Crystal & Symmetry & Method & Density of states within about 0.4 eV of the Fermi energy [states/eV per atom] & Excess enthalpy over a mechanical mixture of Pm-3n Nb3Au and Pm-3n Zr3Au [meV/atom] \\
\hline
Au2Nb3Zr3 & R32 & r2SCAN meta-GGA & 0.700 & -23.67 \\